formula & space group & case & theory & result \\
\hline
NaBe$_{2}$BO$_{3}$Cl$_{2}$ & No. 155 & - & DFT-HSE06 & calculated band gap 7.05 eV \\
FeZrH$_{3}$ & No. 63 & - & DFT-r2SCAN & volume 8.0 Å^3/atom \\
PdY$_{2}$Si$_{3}$(0001) & No. 191 & - & DFT-r2SCAN & γ$_{surf}$ 1.76 J/m2 \\
CrLi$_{2}$I$_{4}$ & No. 12 & double counting: following, kelvin: 600 & PBEsol+DMFT at 600 K & magnetic-ion share of the DOS at whichever edge of that gap has the smaller share 57 % \\